How well do first-principles methods describe CoSeO4·5H2O (P-1)?

Density: experiment: 2.51 g/cm³ (triclinic, 298 K); 2.512 g/cm³ (triclinic) | calculated: r²SCAN+U+rVV10 2.63 g/cm³; r²SCAN+U 2.56 g/cm³; r²SCAN+rVV10 2.64 g/cm³